Within r2SCAN+rVV10//rev-vdW-DF2, NiCl2 adsorbed on Al-terminated NiAl(100) (remark: the same calculation in rev-vdW-DF2 missed its lab check on binding energies) is found to have a harmonic free energy of adsorption at 10 Pa (200 °C) of -4.05 eV, a harmonic free energy of adsorption at 10 Pa (300 °C) of -3.79 eV and a harmonic free energy of adsorption at 10 Pa (400 °C) of -3.52 eV.
AlCl3 adsorbed on the Al/Cu-terminated (101) surface of θ-CuAl2 was studied in r2SCAN+rVV10//rev-vdW-DF2 (remark: the same calculation in rev-vdW-DF2 missed its lab check on binding energies), where its harmonic free energy of adsorption at 10 Pa (200 °C) equals -0.56 eV, its harmonic free energy of adsorption at 10 Pa (300 °C) equals -0.33 eV and its harmonic free energy of adsorption at 10 Pa (400 °C) equals -0.09 eV.
Ru(dmbd)(CO)3 adsorbed on Al/Ru-terminated RuAl(110) (dmbd: 2,3-dimethylbutadiene) was studied in rev-vdW-DF2 (remark: this method missed its lab check on binding energies; some starts fell apart, so it may be short-lived), where its harmonic free energy of adsorption at 10 Pa (200 °C) equals -1.50 eV, its harmonic free energy of adsorption at 10 Pa (300 °C) equals -1.16 eV and its harmonic free energy of adsorption at 10 Pa (400 °C) equals -0.83 eV.
Within r2SCAN+rVV10//rev-vdW-DF2, adsorbed AlH(CH3)2 on Al-terminated Ni2Al3(10-11) (remark: the same calculation in rev-vdW-DF2 missed its lab check on binding energies) is found to have a harmonic free energy of adsorption at 10 Pa (200 °C) of -0.65 eV, a harmonic free energy of adsorption at 10 Pa (300 °C) of -0.39 eV and a harmonic free energy of adsorption at 10 Pa (400 °C) of -0.13 eV.
Within rev-vdW-DF2, HfI3 adsorbed on the Hf/N termination of HfN(100) (remark: this method missed its lab check on binding energies) is found to have a harmonic free energy of adsorption at 10 Pa (200 °C) of -3.13 eV, a harmonic free energy of adsorption at 10 Pa (300 °C) of -2.84 eV and a harmonic free energy of adsorption at 10 Pa (400 °C) of -2.55 eV.
Within r2SCAN+rVV10//rev-vdW-DF2, CH3CH2CH3* on Ir(100) (remark: the same calculation in rev-vdW-DF2 missed its lab check on binding energies) is found to have a harmonic free energy of adsorption at 10 Pa (200 °C) of 0.49 eV, a harmonic free energy of adsorption at 10 Pa (300 °C) of 0.71 eV and a harmonic free energy of adsorption at 10 Pa (400 °C) of 0.92 eV.
Within optB88-vdW//rev-vdW-DF2, CH3C(CH2)CH3 adsorbed on Al-terminated D023-ZrAl3(110) (remark: the same calculation in rev-vdW-DF2 missed its lab check on binding energies) is found to have a harmonic free energy of adsorption at 10 Pa (200 °C) of 0.34 eV, a harmonic free energy of adsorption at 10 Pa (300 °C) of 0.61 eV and a harmonic free energy of adsorption at 10 Pa (400 °C) of 0.88 eV.
Within r2SCAN+rVV10//rev-vdW-DF2, HiPr-amd adsorbed on Ni/Si-terminated NiSi(010) (axes b < a < c) (HiPr-amd: N,N'-diisopropylacetamidine) (remark: the same calculation in rev-vdW-DF2 missed its lab check on binding energies) is found to have a harmonic free energy of adsorption at 10 Pa (200 °C) of -1.07 eV, a harmonic free energy of adsorption at 10 Pa (300 °C) of -0.73 eV and a harmonic free energy of adsorption at 10 Pa (400 °C) of -0.40 eV.
PH3 bound to the silicon-terminated (10-11) face of hexagonal-phase MoSi2 was studied in rev-vdW-DF2 (remark: this method missed its lab check on binding energies), where its harmonic free energy of adsorption at 10 Pa (200 °C) equals 0.24 eV, its harmonic free energy of adsorption at 10 Pa (300 °C) equals 0.49 eV and its harmonic free energy of adsorption at 10 Pa (400 °C) equals 0.73 eV.
Al(Me-amd)(CH3)2 on the Al/Rh-terminated RhAl(110) surface (Me-amd: N,N'-dimethylacetamidinate) was studied in r2SCAN+rVV10//rev-vdW-DF2 (remark: the same calculation in rev-vdW-DF2 missed its lab check on binding energies), where its harmonic free energy of adsorption at 10 Pa (200 °C) equals -0.22 eV and its harmonic free energy of adsorption at 10 Pa (300 °C) equals 0.12 eV.
P(CH3)3 on η2-CuAl(001) with mixed Al/Cu termination (cell axes ordered b < c < a) was studied in optB88-vdW//rev-vdW-DF2 (remark: the same calculation in rev-vdW-DF2 missed its lab check on binding energies), where its harmonic free energy of adsorption at 10 Pa (200 °C) equals -0.18 eV, its harmonic free energy of adsorption at 10 Pa (300 °C) equals 0.06 eV and its harmonic free energy of adsorption at 10 Pa (400 °C) equals 0.30 eV.
Within r2SCAN+rVV10//rev-vdW-DF2, C6H6 on the Si/Ti-terminated C54 TiSi2(131) surface (a < b < c setting) (remark: the same calculation in rev-vdW-DF2 missed its lab check on binding energies) is found to have a harmonic free energy of adsorption at 10 Pa (200 °C) of -0.20 eV, a harmonic free energy of adsorption at 10 Pa (300 °C) of 0.06 eV and a harmonic free energy of adsorption at 10 Pa (400 °C) of 0.31 eV.
Within r2SCAN+rVV10//rev-vdW-DF2, SiH3F adsorbed on silicon-terminated ZrSi2(021) (lattice axes c < a < b) (remark: the same calculation in rev-vdW-DF2 missed its lab check on binding energies) is found to have a harmonic free energy of adsorption at 10 Pa (200 °C) of 0.64 eV, a harmonic free energy of adsorption at 10 Pa (300 °C) of 0.86 eV and a harmonic free energy of adsorption at 10 Pa (400 °C) of 1.08 eV.
RuCp2 adsorbed on Ru(0001) was studied in r2SCAN+rVV10//rev-vdW-DF2 (remark: the same calculation in rev-vdW-DF2 missed its lab check on binding energies), where its harmonic free energy of adsorption at 10 Pa (300 °C) equals -0.03 eV.
Within optB88-vdW//rev-vdW-DF2, atomic I adsorbate/Pt(111) system (remark: the same calculation in rev-vdW-DF2 missed its lab check on binding energies) is found to have a harmonic free energy of adsorption at 10 Pa (200 °C) of -1.86 eV, a harmonic free energy of adsorption at 10 Pa (300 °C) of -1.65 eV and a harmonic free energy of adsorption at 10 Pa (400 °C) of -1.44 eV.
Within r2SCAN+rVV10//rev-vdW-DF2, SiI3N(C(CH3)(NCH3))(CH3) on the CoSi2(110) surface terminated by both Co and Si (remark: the same calculation in rev-vdW-DF2 missed its lab check on binding energies; a lower, chelated state may have been missed; some starts fell apart, so it may be short-lived) is found to have a harmonic free energy of adsorption at 10 Pa (200 °C) of 0.44 eV, a harmonic free energy of adsorption at 10 Pa (300 °C) of 0.79 eV and a harmonic free energy of adsorption at 10 Pa (400 °C) of 1.14 eV.
CHCCHO adsorbed on Rh(100) was studied in r2SCAN+rVV10//rev-vdW-DF2 (remark: the same calculation in rev-vdW-DF2 missed its lab check on binding energies), where its harmonic free energy of adsorption at 10 Pa (200 °C) equals -3.10 eV, its harmonic free energy of adsorption at 10 Pa (300 °C) equals -2.79 eV and its harmonic free energy of adsorption at 10 Pa (400 °C) equals -2.49 eV.
Within rev-vdW-DF2, adsorbed Al(C2H5)2I on Al-terminated Al3Ta(110) (remark: this method missed its lab check on binding energies; some starts fell apart, so it may be short-lived) is found to have a harmonic free energy of adsorption at 10 Pa (300 °C) of -0.09 eV and a harmonic free energy of adsorption at 10 Pa (400 °C) of 0.19 eV.